* Ba5Ru2O9I2 in R-3m, (0001) surface: r²SCAN+rVV10 ionisation energy 5.5 eV
* (010)-oriented GaMg2NaTe4 surface in Pmn21, orthorhombic: r²SCAN+rVV10 ionisation energy 5.5 eV
* (001)-oriented Mo2Te3Se surface in Cmce, orthorhombic: r²SCAN+rVV10 ionisation energy 5.1 eV
* SrLaAlTiO6 in F-43m, (110) surface: r2SCAN meta-GGA ionisation energy 6.4 eV
* NaLi3MoO5 in P-1, (010) surface: r²SCAN+U ionisation energy 4.8 eV
* chalcopyrite BeCN2 in I-42d, (110) surface: r2SCAN meta-GGA ionisation energy 6.4 eV
* (100)-oriented Hf2Pb2SrS7 surface in Cmc21, orthorhombic: r2SCAN meta-GGA ionisation energy 5.3 eV
* (010)-oriented VNb2S4 surface in Pnnm, orthorhombic: r2SCAN meta-GGA ionisation energy 3.1 eV